First-principles data

RPBE//r2SCAN+rVV10 predicts that the reaction AlH* + F* + SiH4(g) → AlH2* + SiH3F(g) at a top Al atom (originally bonded to 6 F) on alpha-AlF3 (01-12), 6-fold coordinated site (periodic surface cell, 1.92 nm² in area) (remark: not checked against measurements) has a ligand uptake energy (negative = exothermic) of 0.87 eV.